Calculated properties

Task: estimate the r²SCAN result for Ir1 Ni1 U1 (Imma).
Answer: volume 16.1 Å³ per atom

Task: estimate the r2SCAN+U result for Ga1 Na1 O4 Ti1 (Pmmn).
Answer: net moment 0.00 μB per atom